DFT results

Formula  Symmetry  System  Method  Remark  E_vac − E_VBM [eV]  measured
Bi₂OS₂  P4/nmm  (001)-oriented surface  r2SCAN+rVV10  -  5.12  -
Ba₃NF₃  P2₁/m  (101̄)-oriented surface  r2SCAN  -  2.86  -
LiFeP₂O₇  C2  (201̄)-oriented surface  r2SCAN+U  -  7.43  -
LiMnAs  P4/nmm  (001)-oriented surface  r2SCAN  -  3.42  -
Li4HfF8  Pnma  (111) surface  r2SCAN  -  8.48  -
Mg₂Fe₂Tc₂O₉  P3̄c1  (0001)-oriented surface  r2SCAN  -  4.62  -
Nd₂TiVO₆  C2/c  (101̄)-oriented surface  r2SCAN  4f levels left out  3.26  -
Cs₄Fe₂Mo₂O₁₁  P2₁/m  (001)-oriented surface  r2SCAN  -  3.32  -
Ag2TeO3  P21/c  (001) surface  r2SCAN  -  5.16  -
MnFeRuO₆  P312  (0001)-oriented surface  r2SCAN+U  -  7.57  -
Ca₃Si₄  P6₃/m  (0001)-oriented surface  r2SCAN  -  3.32  -
CsBa3PbBi  Pmc21  (010) surface  r2SCAN+rVV10  -  1.63  -
SC16 GaAs  Pa-3  (100) surface  r2SCAN  -  4.97  GaAs (F-43m): ionisation energy 5.4 eV (single crystal, (100) face, 298 K, photoemission yield spectroscopy)
Mg₂NbN₃  Imm2  (130)-oriented surface  r2SCAN  -  4.59  -
Pa₂HfO₇  R3̄m  (011̄2)-oriented surface  r2SCAN  -  7.16  -
MoSeS  P-3m1  (0001) surface  r2SCAN+rVV10  -  4.86  -
YMgPTe  Pnma  (101) surface  r2SCAN+rVV10  -  4.19  -
Au2MoO6  P42/mnm  (201) surface  r2SCAN  -  6.91  -
ZnMn₄O₅  I4̄  (210)-oriented surface  r2SCAN+U  -  4.56  -
Li3CoH6  C2/m  (110) surface, no spin  r2SCAN  -  4.98  -
GdBrF  P6₃mc  (213̄0)-oriented surface  r2SCAN+rVV10  -  3.45  -
HgGa₆GeAs₈  F4̄3m  (110)-oriented surface  r2SCAN  -  4.68  -
ZrOS  Pnma  (001)-oriented surface  r2SCAN  -  7.03  -
AuInSe2  P42/m  (100) surface  r2SCAN  -  6.30  -